Calculated properties

- the gas-phase dissociative ionization e⁻ + Cu(CO)2 → Cu(CO)⁺ + CO + 2 e⁻: ωB97M-V//ωB97X-D3(BJ) (remark: not checked against measurements) reaction threshold energy from thermochemistry at 0 K 7.43 eV
- InGaZnO4 (amorphous, 6.9 surface OH per nm²), N atom (bonded to H and 2 C, and to Ga of the surface; donating an H bond to O) of intact adsorbed HNMe2, coverage = 0.86/nm2: r2SCAN ΔSCF on r2SCAN+rVV10 geometries (remark: not checked against measurements; one small patch, and a learned potential made the glass; the surface is metastable, as it has a lower form) core-level N 1s binding-energy shift (relative to N bonded to H and 2 C in gaseous HNMe2) 0.17 eV, initial-state part of the N 1s shift (relative to N bonded to H and 2 C in gaseous HNMe2) 1.93 eV, final-state (screening) part of the N 1s shift (relative to N bonded to H and 2 C in gaseous HNMe2) -1.76 eV
- gas-phase dissociation MoO2(OEt) → MoO2 + OEt: CCSD(T)//ωB97X-D3(BJ) (remark: not checked against measurements; some of this molecule's thresholds have a large triples correction; a structure keeps a stray imaginary mode) bond dissociation energy at 0 K 4.60 eV
- gas-phase dissociation AlMe(SMe)⁻ → AlMe + SMe⁻: ωB97M-V//ωB97X-D3(BJ) (remark: not checked against measurements) dissociation energy (T = 0 K) 1.85 eV
- interstitially F-doped Σ9 (221)[1-10] STGB in NiAl (structure type CsCl), 4.06 solutes per nm² of boundary: r2SCAN + Landauer transport (remark: this method missed its lab check on pure metals' clean boundaries; a lower structure may exist; may not be converged) solute-induced increase in specific grain boundary resistance 0.51 fΩ m², Sharvin-corrected specific resistance 1.62 fΩ m², ⟨R⟩, average electron reflection probability 63.2 %, Landauer conductance per unit area 0.3900 ×10¹⁵ S/m²
- the reaction cyclo[CH(Si)CHCHCHCH]* → (Cp)* + Si* on Si-terminated IrSi(011) (axes b < a < c): RPBE//rev-vdW-DF2 activation energy (Ea) relative to the adsorbed reactant state 0.64 eV
- the reaction Al(acac)(CH3)* → Al(acac)* + CH3* on Al-terminated RuAl(100), acac: acetylacetonate: r2SCAN+rVV10//rev-vdW-DF2 (remark: the same calculation in rev-vdW-DF2 missed its lab check) activation energy (Ea) relative to the adsorbed reactant state 1.81 eV
- the gas-phase ion-pair formation e⁻ + HfF(NMe2) → Hf(NMe2)⁺ + F⁻ + e⁻: PBE0-D3(BJ)//ωB97X-D3(BJ) (remark: not checked against measurements) reaction threshold energy from thermochemistry at 0 K 9.37 eV
- [Rh(H2O)6]³⁺(aq) ⇌ [Rh(OH)(H2O)5]²⁺(aq) + H⁺(aq): ωB97M-V/SMD//B3LYP-D4 with no outer waters and a literature proton hydration energy (remark: this method missed its lab check; the method's mean absolute error on like measurements is 4.1 log units) pKa (25 °C) -5.2, standard Gibbs free energy of reaction at 25 °C -29.8 kJ mol⁻¹
- O vacancy near the interface of amorphous HfO2 on monolayer WSe2, site in the amorphous HfO2 film, 2.0 Å off interface 2, CN = 3 (Hf): HISS (remark: one site in one model; one charge is only metastable; the defect moves or rebonds away from this site; the same calculation in HSE06 missed its lab check) trap energy above the valence band of 1L WSe2, +1/0 transition -0.28 eV
- PO2⁻ + H dissociation channel of electron attachment to an isolated PO2H molecule: ωB97M-V//ωB97X-D3(BJ) (remark: not checked against measurements) reaction threshold energy from thermochemistry at 0 K -0.01 eV
- reaction Mo((CH3)3CN)(N(CH3)2)* → Mo((CH3)3CN)* + N(CH3)2* on Mo/N-terminated β-Mo2N(001): harmonic transition-state theory on optB88-vdW//rev-vdW-DF2 (remark: the same calculation in rev-vdW-DF2 missed its lab check on barriers; the program warned about an electronic state) log10 k_fwd (s⁻¹) at 200 °C -0.6, log10 k_fwd (s⁻¹) at 300 °C 1.7, log10 k_fwd (s⁻¹) at 400 °C 3.4, log10 of the backward rate constant in site⁻¹ s⁻¹ at 300 °C and unit coverages 11.4
- hydroxyl-covered monoclinic HfO2(-111) with OH densities of 2.3 nm⁻² (terminal) and 2.3 nm⁻² (bridging), C atom (in C6H16HfN2; bonded to 2 H, N and C; C-N 1.45 Å, C-C 1.52 Å) of the adsorbed product of the step O-H* + O-Hf(NEtMe)3* → (O)2Hf(NEtMe)2* + HNEtMe (earlier: Hf(NEtMe)4 binds at O-H and loses NEtMe as HNEtMe), coverage = 0.76/nm2: r2SCAN+rVV10 (remark: the product may have lower forms) C–H bond length 1.10 angstrom, height above the topmost non-hydrogen atom of the adsorbate-free surface 2.9 angstrom
- O vacancy occupied by two H in amorphous In-Ga-Zn oxide with In:Ga:Zn = 1:3:6: r²SCAN (remark: a learned potential made the glass; not checked against measurements) standard deviation σ among sites of the smallest one-hop energy barrier for converting two metal-bonded hydrogen atoms into one metal-bonded hydrogen atom and a hydroxyl at charge 0 0.37 eV, standard deviation of the easiest single hop's barrier height over sites, for H hopping from metal to metal in charge state 0 0.28 eV
- gaseous AlF3(NCMe), name: (acetonitrile)trifluoroaluminium: ωB97M-V//ωB97X-D3(BJ) F 2p AO contribution to the ionized MO (vertical ionization) 100 %, r_rms of the orbital vacated on vertical ionisation 1.8 angstrom
- rhodium (Rh) (space group Fm-3m), Cd_Rh: r²SCAN ΔV_rel, 216-site supercell 5.0 Å3, distance from the point-defect atom to the closest rhodium atom 2.74 angstrom, Bader net charge of the cadmium atom forming the defect 0.46 e
- otherwise H-covered 4H-SiC(000-1), reaction SiHCl3(g) → SiHCl2* + Cl* (dissociative adsorption) at two neighbouring top atoms (bare C and bare C), 0.98 nm² simulation cell: transition-state theory on r2SCAN+rVV10 (remark: this method missed its lab check on barriers; a spin crossing wasn't calculated; its electronic state is in doubt) log10 of the rate in s⁻¹ per unoccupied site for gas-phase reactant at 1 Torr crossing the barrier at 1100 °C 0.4, log10 of the rate in s⁻¹ per unoccupied site for gas-phase reactant at 1 Torr crossing the barrier at 1350 °C 0.7, log10 of the rate in s⁻¹ per unoccupied site for gas-phase reactant at 1 Torr crossing the barrier at 1600 °C 1.0, common logarithm of the rate constant in s⁻¹ for the adsorbed reactant to cross the barrier at 1100 °C 9.6
- pseudomorphic W on Mg(0001): r2SCAN+rVV10 (remark: this method missed its lab check on wetting) energy per atom to add ML 1, referenced to strain-free bulk metal (negative if wetting) 3.34 eV, ΔE per atom for adding monolayer 2 from unstrained bulk metal -0.50 eV, ΔE per atom for adding monolayer 3 from unstrained bulk metal 1.24 eV, change in surface free energy from the first ML at 0 K, with the metal chemical potential set to the bulk metal 6.13 J m-2, Eb per atom at 1 ML vs. free atoms (positive = bound) 5.01 eV, ΔE_bury per atom (first ML beneath one substrate layer) -1.19 eV
- scandium trialuminide (Al3Sc) (space group Pm-3m), freestanding 0.61 nm (100) film, 3 atomic layers, Al-terminated on both sides, ordered H adlayer of 6 atoms/nm² on the top surface: PBEsol on rescaled r2SCAN geometries N(EF) per atom of the conductor 0.517 states/(eV atom)
- the gas-phase dissociative ionization e⁻ + SeH(CF3) → SeH⁺ + CF3 + 2 e⁻: ωB97M-V//ωB97X-D3(BJ) (remark: not checked against measurements) reaction threshold energy from thermochemistry at 0 K 12.51 eV
- amorphous In-Ga-Zn oxide (In:Ga:Zn = 5:1:3), In atom (bonded to 6 O at 2.02 to 2.28 Å), defect-free, quenched sample 1: HSE06 on r2SCAN geometries (remark: such values missed their lab check, which had only other elements; a learned potential made the glass; the sign means little, as η is near 1) C_Q(¹¹⁵In) -167 MHz
- bare (010) surface of NiSi (space group Pnma, b < a and b < c), I atom (bonded to Si of the surface) of reacted SiH2I2 (split into SiH2 (on Ni and Si), I (on Ni) and I (on Si)), coverage = 0.89/nm2: RPBE ΔSCF on r2SCAN+rVV10 geometries (remark: its lab check passed, but had no case like this; the thin slab distorts; the surface is metastable, as it has a lower form; other products may be lower) BE(I 3d5/2) relative to the Fermi edge with single-line experimental calibration 619.28 eV
- W substituting for one Si atom in the topmost atomic layer of Si-terminated C54 TiSi2(111), indices refer to a cell with a < b < c: RPBE on rescaled rev-vdW-DF2 geometries (remark: the same calculation in rev-vdW-DF2 missed its lab check on pure metals; the clean surface is partly reconstructed) E_f(W_Si) with respect to solid W and Si 2.50 eV, solute segregation energy (zero at the corresponding site 4.4 Å deep, negative where this site is more stable) 0.61 eV
- Si3N4 (amorphous, surface NH2: 4.3 nm⁻², surface NH: 4.3 nm⁻²), etch step (*N)3Si(NH2) + HF(g) + HF(g) → (*N)2SiF(NH2) + *NH + HF(g) (HF breaking the Si-N back bond, with a second HF as the proton's relay), initial coordination shell of the reacting Si: 4 N at 1.72, 1.75, 1.77 and 1.77 Å, scissile bond 1.77 Å, supercell area 1.16 nm²: r2SCAN+rVV10 (remark: its edge-sharing tetrahedra may be unusually reactive; one patch of a glass that a learned potential made; one site of one small amorphous model; the surface is metastable, as it has a lower form) length of the newly formed Si–F bond in the product 1.60 angstrom, length of the newly formed N–H bond in the product 1.02 angstrom